DFT results

r²SCAN predicts that an O atom (neighbours Zn at 1.97 Å (which has 4 O), Zn at 2.07 Å (5 O), In at 2.08 Å (5 O), In at 2.29 Å (5 O); 2.93 Å from the defect) at an O vacancy (charge 0; the missing O was bonded to 1 In and 3 Zn; nearest metals Zn at 1.7 Å, Zn at 1.8 Å, In at 2.2 Å, Zn at 2.7 Å and In at 3.0 Å) in amorphous indium-zinc oxide (1:2 In:Zn) (remark: such values missed their lab check; a learned potential made the glass; it may ionize in a larger cell; includes a lasting rearrangement of the glass) has a quadrupole coupling C_Q of ¹⁷O of -3.60 MHz and a field-gradient asymmetry η of 0.70.
HSE06 on r2SCAN geometries gives an O atom (bonded to 3 In and 1 Ga; 3.10 Å from the defect) at an O vacancy (charge 0; the missing O was bonded to 2 In and 2 Ga; nearest metals Ga at 1.5 Å, Ga at 1.7 Å, In at 2.5 Å, In at 2.7 Å and In at 3.6 Å) in amorphous indium-gallium oxide (3:1 In:Ga) (remark: such values missed their lab check; a learned potential made the glass) a quadrupole coupling C_Q of ¹⁷O of -1.36 MHz.
r²SCAN predicts that an O atom (bonded to 1 Ga and 3 Zn; 2.63 Å from the defect) at interstitial H (charge -1; as H on metal; nearest metals Zn at 1.7 Å, Zn at 1.7 Å, Zn at 2.6 Å, Ga at 2.7 Å and Zn at 2.7 Å) in amorphous gallium-zinc oxide (1:2 Ga:Zn) (remark: such values missed their lab check; a learned potential made the glass; usually not the lowest form at this charge; the sign means little, as η is near 1) has a quadrupole coupling C_Q of ¹⁷O of -2.04 MHz and a field-gradient asymmetry η of 0.90.
r²SCAN predicts that an O atom (bonded to 2 In, 1 Ga and 1 Zn; 2.95 Å from the defect) at an O vacancy holding one H (charge -1; as H on metal; the missing O was bonded to 1 In, 1 Ga and 2 Zn; nearest metals In at 1.7 Å, Zn at 2.1 Å, Zn at 2.2 Å, Ga at 2.6 Å and Ga at 3.5 Å) in amorphous In-Ga-Zn oxide (In:Ga:Zn = 1:1:2) (remark: such values missed their lab check; a learned potential made the glass; metals trap two of the electrons, and in HSE06 such forms are almost never as stable as charge +1) has a quadrupole coupling C_Q of ¹⁷O of -4.05 MHz and a field-gradient asymmetry η of 0.24.
r²SCAN predicts that an O atom (bonded to 1 In, 1 Ga and 1 Zn; to 1 In, 1 Ga and 2 Zn without the defect; 3.99 Å from the defect) at an O vacancy (charge +2; the missing O was bonded to 2 Ga and 1 Zn; nearest metals Zn at 2.0 Å, Ga at 2.3 Å, Ga at 2.6 Å, In at 3.0 Å and Ga at 3.7 Å) in a-InGaZnO (In:Ga:Zn = 1:4:1) (remark: such values missed their lab check; a learned potential made the glass; includes a lasting rearrangement of the glass) has a quadrupole coupling C_Q of ¹⁷O of 5.17 MHz and a field-gradient asymmetry η of 0.56.
HSE06 on r2SCAN geometries gives an O atom (neighbours Ga at 1.82 Å (which has 5 O), In at 2.19 Å (5 O), In at 2.23 Å (6 O), In at 2.58 Å (7 O); 2.36 Å from the defect) at an O vacancy with one H 2.4 Å away (charge -1; as H on metal; the missing O was bonded to 1 In and 2 Ga; the metals nearest to the vacant site are Ga at 1.3 Å, In at 1.9 Å, Ga at 2.2 Å, Ga at 3.6 Å and In at 3.6 Å) in amorphous indium-gallium oxide (1:1 In:Ga) (remark: such values missed their lab check; a learned potential made the glass; metals trap two of the electrons, and in HSE06 such forms are almost never as stable as charge +1) a quadrupole coupling C_Q of ¹⁷O of 2.42 MHz and a field-gradient asymmetry η of 0.34.
HSE06 on r2SCAN geometries predicts that an O atom (bonded to 1 In, 1 Ga and 2 Zn; 3.04 Å from the defect) at an O vacancy holding one H (charge -1; as H on metal; the missing O was bonded to 1 In, 1 Ga and 1 Zn; nearest metals In at 1.8 Å, Zn at 2.1 Å, Ga at 2.3 Å, In at 3.2 Å and In at 3.3 Å) in amorphous In-Ga-Zn oxide (In:Ga:Zn = 2:3:1) (remark: such values missed their lab check; a learned potential made the glass; it may ionize in a larger cell; metals trap two of the electrons, and in HSE06 such forms are almost never as stable as charge +1; includes a lasting rearrangement of the glass) has a quadrupole coupling C_Q of ¹⁷O of -2.72 MHz.
LAK on r2SCAN geometries predicts that an O atom (bonded to 2 Ga and 1 Zn; 3.27 Å from the defect) at interstitial H (charge -1; as a hydroxyl; nearest metals Ga at 2.5 Å, Zn at 2.5 Å, Zn at 2.6 Å, Ga at 2.7 Å and In at 2.9 Å) in a-InGaZnO (In:Ga:Zn = 1:3:2) (remark: such values missed their lab check; a learned potential made the glass; metals trap two of the electrons, and in HSE06 such forms are almost never as stable as charge +1; includes a lasting rearrangement of the glass; the sign means little, as η is near 1) has a quadrupole coupling C_Q of ¹⁷O of -2.22 MHz.
HSE06 on r2SCAN geometries predicts that an O atom (bonded to 1 In and 2 Ga; 3.73 Å from the defect) at an O vacancy (charge +2; the missing O was bonded to 1 In and 2 Ga; nearest metals Ga at 2.1 Å, Ga at 2.3 Å, In at 3.2 Å, In at 3.4 Å and Ga at 3.5 Å) in a-InGaZnO (In:Ga:Zn = 1:2:1) (remark: such values missed their lab check; a learned potential made the glass; the structure isn't a minimum in HSE06; includes a lasting rearrangement of the glass) has a quadrupole coupling C_Q of ¹⁷O of 4.87 MHz.
LAK on r2SCAN geometries gives an O atom (bonded to 2 In and 2 Ga; 3.48 Å from the defect) at an O vacancy holding one H (charge -1; as H on metal; the missing O was bonded to 2 In and 2 Ga; nearest metals In at 1.6 Å, In at 2.0 Å, Ga at 2.2 Å, Ga at 3.0 Å and Ga at 3.3 Å) in amorphous indium-gallium oxide (2:1 In:Ga) (remark: such values missed their lab check; a learned potential made the glass; it may ionize in a larger cell; metals trap two of the electrons, and in HSE06 such forms are almost never as stable as charge +1; includes a lasting rearrangement of the glass) a quadrupole coupling C_Q of ¹⁷O of -2.71 MHz.
LAK on r2SCAN geometries gives an O atom (bonded to 3 Ga; to 4 Ga without the defect; 2.87 Å from the defect) at an O vacancy with one H 2.9 Å away (charge -1; as H on metal; the missing O was bonded to 3 Ga; the metals nearest to the vacant site are Ga at 1.3 Å, Ga at 1.6 Å, Ga at 2.6 Å, Ga at 3.5 Å and Ga at 3.5 Å) in amorphous form of Ga₂O₃ (remark: such values missed their lab check; a learned potential made the glass; metals trap two of the electrons) a quadrupole coupling C_Q of ¹⁷O of 4.58 MHz.
LAK on r2SCAN geometries gives an O atom (bonded to 1 In and 2 Zn at 1.92 to 2.05 Å) in a-InGaZnO (In:Ga:Zn = 2:1:2) (pristine, quenched model 7) (remark: such values missed their lab check; a learned potential made the glass) a quadrupole coupling C_Q of ¹⁷O of 4.80 MHz.
r2SCAN with semicore states predicts that an O atom (bonded to 2 Ga at 1.79 to 1.82 Å) in amorphous gallium-zinc oxide (2:1 Ga:Zn) (pristine, quenched model 4) (remark: such values missed their lab check; a learned potential made the glass) has a quadrupole coupling C_Q of ¹⁷O of 5.37 MHz.
r²SCAN gives an O atom (bonded to 3 In; 3.59 Å from the defect) at interstitial H (charge +1; as a hydroxyl; nearest metals Zn at 2.5 Å, Zn at 2.5 Å, In at 2.7 Å, In at 2.7 Å and In at 2.8 Å) in amorphous indium-zinc oxide (5:1 In:Zn) (remark: such values missed their lab check; a learned potential made the glass) a quadrupole coupling C_Q of ¹⁷O of 5.23 MHz and a field-gradient asymmetry η of 0.37.
r²SCAN predicts that an O atom (bonded to 1 In, 1 Ga and 1 Zn; 2.69 Å from the defect) at an O vacancy holding one H (charge -1; as H on metal; the missing O was bonded to 3 In and 1 Ga; nearest metals In at 2.0 Å, Ga at 2.1 Å, In at 2.2 Å, In at 2.2 Å and Zn at 3.3 Å) in a-InGaZnO (In:Ga:Zn = 3:1:2) (remark: such values missed their lab check; a learned potential made the glass; it may ionize in a larger cell; metals trap two of the electrons, and in HSE06 such forms are almost never as stable as charge +1) has a quadrupole coupling C_Q of ¹⁷O of 3.98 MHz and a field-gradient asymmetry η of 0.25.
r²SCAN gives an O atom (bonded to 1 In and 2 Ga; to 3 Ga without the defect; 2.69 Å from the defect) at an O vacancy holding one H (charge -1; as H on metal; the missing O was bonded to 1 In and 2 Ga; nearest metals In at 1.9 Å, Ga at 2.0 Å, Ga at 2.8 Å, Ga at 3.5 Å and Ga at 3.6 Å) in amorphous indium-gallium oxide (1:5 In:Ga) (remark: such values missed their lab check; a learned potential made the glass; it may ionize in a larger cell; metals trap two of the electrons, and in HSE06 such forms are almost never as stable as charge +1; the sign means little, as η is near 1) a quadrupole coupling C_Q of ¹⁷O of 5.32 MHz and a field-gradient asymmetry η of 0.97.
LAK on r2SCAN geometries gives an O atom (bonded to 3 In and 1 Ga at 1.90 to 2.32 Å) in a-InGaZnO (In:Ga:Zn = 3:2:1) (pristine, quenched model 4) (remark: such values missed their lab check; a learned potential made the glass) a quadrupole coupling C_Q of ¹⁷O of 4.39 MHz.
LAK on r2SCAN geometries gives an O atom (bonded to 3 Ga at 1.85 to 1.96 Å) in amorphous Ga-Zn oxide (Ga:Zn = 5:1) (defect-free, quenched sample 3) (remark: such values missed their lab check; a learned potential made the glass) a quadrupole coupling C_Q of ¹⁷O of 5.80 MHz.
r2SCAN with semicore states gives an O atom (bonded to 3 In at 2.05 to 2.14 Å) in a-InGaZnO (In:Ga:Zn = 4:1:1) (pristine, quenched model 7) (remark: such values missed their lab check; a learned potential made the glass; the sign means little, as η is near 1) a quadrupole coupling C_Q of ¹⁷O of 4.65 MHz.
LAK on r2SCAN geometries predicts that an O atom (bonded to 1 Ga and 3 Zn; 2.66 Å from the defect) at interstitial H (charge +1; as a hydroxyl; nearest metals Ga at 2.3 Å, Zn at 2.4 Å, Zn at 2.5 Å, Zn at 2.5 Å and Ga at 2.9 Å) in amorphous InGaZnO4 of low density (5.53 g/cm³) (remark: such values missed their lab check; a learned potential made the glass) has a quadrupole coupling C_Q of ¹⁷O of 3.17 MHz.
r2SCAN with semicore states gives an O atom (bonded to 3 In and 1 Zn at 1.94 to 2.22 Å) in amorphous In-Zn oxide (In:Zn = 2:1) (defect-free, quenched sample 4) (remark: such values missed their lab check; a learned potential made the glass) a quadrupole coupling C_Q of ¹⁷O of -2.64 MHz.
LAK on r2SCAN geometries predicts that an O atom (bonded to 2 Ga and 1 Zn; 3.80 Å from the defect) at an O vacancy holding two H (charge +2; as one H on metal and a hydroxyl; the missing O was bonded to 2 Ga and 1 Zn; nearest metals Ga at 1.9 Å, Ga at 1.9 Å, Ga at 3.5 Å, Zn at 3.8 Å and Ga at 3.8 Å) in amorphous Ga-Zn oxide (Ga:Zn = 1:1) (remark: such values missed their lab check; a learned potential made the glass; includes a lasting rearrangement of the glass) has a quadrupole coupling C_Q of ¹⁷O of 4.83 MHz.
LAK on r2SCAN geometries predicts that an O atom (bonded to 1 In and 2 Ga; 3.56 Å from the defect) at an O vacancy holding one H (charge -1; as H on metal; the missing O was bonded to 1 In and 2 Ga; nearest metals Ga at 1.6 Å, In at 1.7 Å, Ga at 2.1 Å, Ga at 3.2 Å and Ga at 3.8 Å) in amorphous indium-gallium oxide (1:2 In:Ga) (remark: such values missed their lab check; a learned potential made the glass; metals trap two of the electrons, and in HSE06 such forms are almost never as stable as charge +1) has a quadrupole coupling C_Q of ¹⁷O of 4.73 MHz.
LAK on r2SCAN geometries gives an O atom (bonded to 2 In and 2 Zn; 2.52 Å from the defect) at an O vacancy holding one H (charge +1; as H on metal; the missing O was bonded to 4 In; nearest metals In at 2.1 Å, In at 2.2 Å, In at 2.4 Å, In at 2.7 Å and Zn at 3.0 Å) in a-InGaZnO (In:Ga:Zn = 2:1:3) (remark: such values missed their lab check; a learned potential made the glass) a quadrupole coupling C_Q of ¹⁷O of -1.60 MHz.
LAK on r2SCAN geometries predicts that an O atom (bonded to 1 In and 3 Zn at 1.95 to 2.08 Å) in amorphous In-Ga-Zn oxide (In:Ga:Zn = 1:1:4) (defect-free, quenched sample 5) (remark: such values missed their lab check; a learned potential made the glass) has a quadrupole coupling C_Q of ¹⁷O of -2.09 MHz.
r²SCAN predicts that an O atom (bonded to 4 In; 2.87 Å from the defect) at an O vacancy holding one H (charge +1; as H on metal; the missing O was bonded to 4 In; nearest metals In at 1.9 Å, In at 2.2 Å, In at 2.2 Å, In at 2.7 Å and In at 3.4 Å) in amorphous form of In₂O₃ (remark: such values missed their lab check; a learned potential made the glass; the sign means little, as η is near 1) has a quadrupole coupling C_Q of ¹⁷O of -1.87 MHz and a field-gradient asymmetry η of 0.90.
HSE06 on r2SCAN geometries predicts that an O atom (bonded to 1 Ga and 3 Zn; 3.51 Å from the defect) at interstitial H (charge +1; as a hydroxyl; nearest metals Ga at 2.4 Å, Zn at 2.4 Å, Zn at 2.5 Å, Ga at 2.6 Å and Zn at 2.7 Å) in amorphous gallium-zinc oxide (1:5 Ga:Zn) (remark: such values missed their lab check; a learned potential made the glass) has a quadrupole coupling C_Q of ¹⁷O of -2.17 MHz.